First-principles data

- diamond (C), defect pair of a substitutional magnesium dopant and a substitutional silicon dopant (Mg_C–Si_C), charge -1, spin 1/2, about Cs symmetry, nucleus: C with 4 C at 1.52 to 1.55 Å, 4.33 Å from the atom with the most spin: DD-PBE0 on HSE06 geometries A_iso(¹³C) 18.6 MHz, anisotropic ¹³C HFC A_aniso (A∥ = A_iso + 2A_aniso) 1.14 MHz, net unpaired spin inside the atomic Voronoi polyhedron 0.012 electrons
- 4H-SiC, silver at the silicon position (Ag_Si), 4H polytype, charge -2, spin 1/2, on the hexagonal site of Si, about C1 symmetry, nucleus: C with 3 Si at 1.81 to 1.83 Å and 1 Ag at 2.14 Å, 3.44 Å from the atom with the most spin: PBEsol on HSE06 geometries A_iso(¹³C) 18.7 MHz, anisotropic ¹³C HFC A_aniso (A∥ = A_iso + 2A_aniso) 20.2 MHz, net unpaired spin inside the atomic Voronoi polyhedron 0.210 electrons